First-principles data

hybrid DFT (HSE06) run on Ga vacancy (V_Ga) near the heterojunction of pseudomorphic Al0.5Ga0.5N with GaN(0001), 3.5 Å into the Al0.5Ga0.5N from interface 2, the N face, (000-1), of GaN against Al0.5Ga0.5N, at a site bonded to 4 N (remark: one site in one model) finished: total spin magnetisation in charge state -3 = 0.00 μB, shortest N···N separation across the vacancy, charge state -3 = 3.55 Å
hybrid DFT (HSE06) run on tungsten on the indium site near the interface of a-HfO2 on a-In3GaZn2O8, 0.7 Å into the amorphous In3GaZn2O8 from interface 2, at a site bonded to 6 O (remark: one site in one model) finished: total spin magnetisation in charge state +1 = 0.00 μB, W–O bond length, the shortest bond of the W atom, in charge state +1 = 1.763 Å, IAO charge of the W atom, charge state +1 = 2.01 e
hybrid DFT (HSE06) run on O_i point defect near the interface of a-HfO2 on a-InGa3Zn2O8, 2.5 Å into the amorphous HfO2 from interface 1, bonded to 2 Hf + 1 O at charge +2, bonded to 3 Hf + 1 Zn at charge -2 (remark: one site in one model; the defect moves or rebonds away from this site) finished: total spin magnetisation in charge state -2 = 0.00 μB, O–Zn bond length, the shortest bond of the O atom, in charge state -2 = 1.962 Å, IAO charge of the O atom, charge state -2 = -0.95 e
hybrid DFT (HSE06) run on interstitial H near the interfaces of HfO2 on an interfacial SiO2 layer on Si(110), 1.2 Å into the Si from interface 1, the upper (110) face of Si against SiO2, bonded to 1 O at charge +1, bonded to 1 Si at charge -1 (remark: one site in one model; its depth differs with its charge) finished: total spin magnetisation in charge state +1 = 0.00 μB, H–O bond length, the shortest bond of the H atom, in charge state +1 = 0.966 Å, IAO charge of the H atom, charge state +1 = 0.43 e
HSE06+D3(BJ) run on an O vacancy with added H near the interface of amorphous Al2O3 on SnO(001), 2.7 Å into the SnO from interface 1 (remark: one site in one model; the passivant doesn't stay bonded at the defect; its depth differs with its charge) finished: total spin magnetisation in charge state +3 = 0.00 μB, H–O bond length, the shortest bond of the H atom, in charge state +3 = 0.976 Å, IAO charge of the H atom, charge state +3 = 0.34 e
hybrid DFT (HSE06) run on V_O near the Al2O3/Al0.25Ga0.75N(0001) interface, 3.1 Å into the amorphous Al2O3 from interface 1, the Ga face, (0001), of Al0.25Ga0.75N against Al2O3, at a site bonded to 3 Al (remark: one site in one model) finished: total spin magnetisation in charge state 0 = 0.00 μB, shortest Al···Al separation across the vacancy, charge state 0 = 2.96 Å
hybrid DFT (HSE06) run on Si(001)/SiO2 interface, model 3, Si dangling bond (backed by three Si, a centre of the Pb family) with Al in place of the Si near the interface, 0.9 Å into the Si from interface 1 (remark: one site in one model) finished: total spin magnetisation in charge state -1 = 1 μB, Al–Si bond length, the shortest bond of the Al atom, in charge state -1 = 2.392 Å, IAO charge of the Al atom, charge state -1 = -0.12 e, highest Hirshfeld atomic spin density, on Al, q = -1 = 0.51 μB
rev-vdW-DF2 on r2SCAN+rVV10 geometries run on one N atom on free-standing monolayer h-BN with a four-atom hole (one B and its three neighbours), where it lands (remark: bonds of the sheet break open) finished: total spin magnetic moment = 1 μB
hybrid DFT (HSE06) run on O vacancy close to the SiO2/Si0.25Ge0.75(001) interface, with unstrained Si0.25Ge0.75, 3.1 Å into the amorphous SiO2 from interface 1, at a site bonded to 2 Si (remark: one site in one model) finished: total spin magnetisation in charge state +1 = 1 μB, shortest Si···Si separation across the vacancy, charge state +1 = 4.22 Å, highest Hirshfeld atomic spin density, on Si, q = +1 = 0.67 μB
RPBE-D3(0) on r2SCAN+rVV10 geometries run on isolated Cl2 molecule on an unsupported 1H-MoS2 monolayer containing a vacancy of one Mo together with all six of its S neighbours, dissociated and chemisorbed (remark: one such state, which may not be the lowest) finished: total spin magnetic moment = 0.00 μB, magnitude of the largest atomic moment opposing the main one, in its PAW sphere = 0.16 μB, largest absolute atomic moment inside the PAW augmentation sphere = 0.23 μB
hybrid DFT (HSE06) run on complex of hydrogen with germanium-site phosphorus close to where GeO2 meets (001)-oriented Ge, 3.6 Å into the Ge from interface 1 (remark: one site in one model) finished: total spin magnetisation in charge state 0 = 0.00 μB
hybrid DFT (HSE06) run on near-interfacial In vacancy in the Al2O3/In0.5Ga0.5As(001) heterostructure (As-terminated substrate), 8.4 Å into the In0.5Ga0.5As from interface 2, the lower As-terminated (001) face of In0.5Ga0.5As against Al2O3, at a site bonded to 4 As (remark: one site in one model) finished: total spin magnetisation in charge state -2 = 1 μB, shortest As···As separation across the vacancy, charge state -2 = 3.38 Å, highest Hirshfeld atomic spin density, on As, q = -2 = 0.41 μB
hybrid DFT (HSE06) run on N on O's site with added H near the interface of amorphous SiO2 on amorphous InGaZnO4, 3.0 Å into the amorphous InGaZnO4 from interface 1 (remark: one site in one model; the passivant doesn't stay bonded at the defect) finished: total spin magnetisation in charge state +5 = 1 μB, highest Hirshfeld atomic spin density, on N, q = +5 = 0.52 μB
HSE06+D3(BJ) run on Se vacancy with added 2 F near the interface of amorphous Al2O3 on monolayer WSe2, 1.6 Å into the monolayer WSe2 from interface 1 (remark: one site in one model; the passivant doesn't stay bonded at the defect) finished: total spin magnetisation in charge state -3 = 1 μB, highest Hirshfeld atomic spin density, on W, q = -3 = 0.62 μB
rev-vdW-DF2 on r2SCAN+rVV10 geometries run on one F atom on free-standing monolayer h-BN with a 21.8° tilt boundary of pentagons and heptagons, with N-N bonds, the relaxed defect's two sides differ, and one is called the upper, at the transition state for passing through (remark: bonds of the sheet break open) finished: total spin magnetic moment = 1 μB
hybrid DFT (HSE06) run on Ge-for-Ga substitution at a Ga dangling bond with three N back-bonds near the interface of SiO2 on polar GaN surfaces, 0.6 Å into the GaN from interface 1, the Ga face, (0001), of GaN against SiO2 (remark: one site in one model) finished: total spin magnetisation in charge state -2 = 0.00 μB, Ge–N bond length, the shortest bond of the Ge atom, in charge state -2 = 1.951 Å, IAO charge of the Ge atom, charge state -2 = 0.62 e
hybrid DFT (HSE06) run on Zn on Sn's site beside a vacancy of S in free-standing monolayer 1T-SnS2 (remark: such sites, shapes and spins missed their lab check) finished: overall spin moment when the charge is 0 = 0.0 μB, nearest-neighbor Zn–S distance in charge state 0 = 2.37 Å, Bader charge on Zn (q = 0) = 1.00 e, overall spin moment when the charge is -1 = 1 μB, nearest-neighbor Zn–S distance in charge state -1 = 2.38 Å, Bader charge on Zn (q = -1) = 1.00 e
hybrid DFT (HSE06) run on O vacancy complexed with NH near the a-SiO2/β-Ga2O3(-201) heterointerface, 1.0 Å into the β-Ga2O3 from interface 1 (remark: one site in one model; the passivant doesn't stay bonded at the defect) finished: total spin magnetisation in charge state 0 = 0.00 μB
hybrid DFT (HSE06) run on Al vacancy near the pseudomorphic Al0.25Ga0.75N/GaN(0001) interface, 3.5 Å into the Al0.25Ga0.75N from interface 2, the N face, (000-1), of GaN against Al0.25Ga0.75N, at a site bonded to 4 N (remark: one site in one model) finished: total spin magnetisation in charge state -1 = 2 μB, shortest N···N separation across the vacancy, charge state -1 = 3.43 Å, highest Hirshfeld atomic spin density, on N, q = -1 = 0.74 μB
hybrid DFT (HSE06) run on Bi on B's site beside a vacancy of N in free-standing monolayer h-BN (remark: such sites, shapes and spins missed their lab check) finished: overall spin moment when the charge is +1 = 0.0 μB, nearest-neighbor Bi–N distance in charge state +1 = 2.09 Å, Bader charge on Bi (q = +1) = 1.30 e, overall spin moment when the charge is 0 = 1 μB, nearest-neighbor Bi–N distance in charge state 0 = 2.20 Å, Bader charge on Bi (q = 0) = 1.01 e
hybrid DFT (HSE06) run on an O vacancy near the interface of orthorhombic HfO2(100) on amorphous SiO2, 5.8 Å into the orthorhombic HfO2 from interface 1, at a site bonded to 3 Hf (remark: one site in one model) finished: total spin magnetisation in charge state +1 = 1 μB, shortest Hf···Hf separation across the vacancy, charge state +1 = 3.60 Å, highest Hirshfeld atomic spin density, on Hf, q = +1 = 0.27 μB
hybrid DFT (HSE06) run on P on Si's site near the interface of SiO2 on Si0.75Ge0.25(001) strained to Si, 1.1 Å into the amorphous SiO2 from interface 1, at a site bonded to 4 O (remark: one site in one model) finished: total spin magnetisation in charge state +1 = 0.00 μB, P–O bond length, the shortest bond of the P atom, in charge state +1 = 1.524 Å, IAO charge of the P atom, charge state +1 = 2.23 e
hybrid DFT (HSE06) run on N vacancy near the interface of SiO2 deposited on the polar faces of Al0.25Ga0.75N, 3.2 Å into the Al0.25Ga0.75N from interface 2, the N face, (000-1), of Al0.25Ga0.75N against SiO2, at a site bonded to 2 Al + 2 Ga (remark: one site in one model) finished: total spin magnetisation in charge state +2 = 1 μB, shortest distance between neighboring atoms across the vacancy, Al-Ga, charge state +2 = 3.39 Å, highest Hirshfeld atomic spin density, on Ga, q = +2 = 0.23 μB
hybrid DFT (HSE06) run on interstitial C near the interface of amorphous HfO2 on amorphous InGaZn4O7, 1.7 Å into the amorphous InGaZn4O7 from interface 2, bonded to 3 O at charge +4, bonded to 2 O + 1 Zn at charge +2 (remark: one site in one model) finished: total spin magnetisation in charge state +2 = 0.00 μB, C–O bond length, the shortest bond of the C atom, in charge state +2 = 1.240 Å, IAO charge of the C atom, charge state +2 = 0.07 e
hybrid DFT (HSE06) run on C interstitial near the interface of SiO2 on the (0001) and (000-1) faces of 4H-SiC, model 3, 4.8 Å into the amorphous SiO2 from interface 1, the Si face, (0001), of 4H-SiC against SiO2, bonded to 1 O + 1 Si at charge +2, bonded to 1 O + 2 Si at charge -2 (remark: one site in one model; its depth differs with its charge) finished: total spin magnetisation in charge state -1 = 1 μB, C–O bond length, the shortest bond of the C atom, in charge state -1 = 1.318 Å, IAO charge of the C atom, charge state -1 = -0.51 e, highest Hirshfeld atomic spin density, on C, q = -1 = 0.45 μB
hybrid DFT (HSE06) run on near-interface V_As plus F for Al2O3 on Ga-terminated GaAs(001), 1.7 Å into the GaAs from interface 1, the upper cation-terminated (001) face of GaAs against Al2O3 (remark: one site in one model; its depth differs with its charge) finished: total spin magnetisation in charge state -2 = 0.00 μB, F–Ga bond length, the shortest bond of the F atom, in charge state -2 = 1.799 Å, IAO charge of the F atom, charge state -2 = -0.54 e
r2SCAN+rVV10 run on one C atom on free-standing monolayer 1H-MoS2 with one S vacancy in the upper face, where it lands from below (remark: bonds of the sheet break open) finished: total spin magnetic moment = 0.00 μB
hybrid DFT (HSE06) run on a Si vacancy near the interface of ZrO2/SiO2 on Si(001), 1.7 Å into the Si from interface 1, the upper (001) face of Si against SiO2, at a site bonded to 4 Si (remark: one site in one model; the defect moves or rebonds away from this site) finished: total spin magnetisation in charge state +1 = 1 μB, shortest Si···Si separation across the vacancy, charge state +1 = 3.01 Å, highest Hirshfeld atomic spin density, on Si, q = +1 = 0.53 μB
hybrid DFT (HSE06) run on gallium vacancy near the interface of HfO2 with the (110) surface of GaAs, 3.3 Å into the GaAs from interface 2, the lower (110) face of GaAs against HfO2, at a site bonded to 4 As (remark: one site in one model) finished: total spin magnetisation in charge state +2 = 1 μB, shortest As···As separation across the vacancy, charge state +2 = 2.46 Å, highest Hirshfeld atomic spin density, on As, q = +2 = 0.33 μB
hybrid DFT (HSE06) run on near-interface H interstitial in the o-HfO2(100)/a-Al2O3 stack, 0.2 Å into the amorphous Al2O3 from interface 1, bonded to 1 O at charge +1, bonded to 2 Al at charge -1 (remark: one site in one model) finished: total spin magnetisation in charge state +1 = 0.00 μB, H–O bond length, the shortest bond of the H atom, in charge state +1 = 0.982 Å, IAO charge of the H atom, charge state +1 = 0.38 e
r2SCAN+rVV10 run on lone Se atom on free-standing monolayer h-BN with a hexagonal hole made by removing the six atoms of one ring, where it lands finished: total spin magnetic moment = 0.00 μB
hybrid DFT (HSE06) run on an O vacancy with added SH near the interface of amorphous HfO2 on amorphous In2O3, 0.6 Å into the amorphous In2O3 from interface 1 (remark: one site in one model; the passivant doesn't stay bonded at the defect; its depth differs with its charge) finished: total spin magnetisation in charge state +6 = 1 μB, highest Hirshfeld atomic spin density, on S, q = +6 = 0.49 μB